First-principles data

We ran SevenNet-l3i5 (machine-learned potential) on tetragonal intermetallic Pd2InGa in P4/mmm and found that its incompressibility is 121 GPa.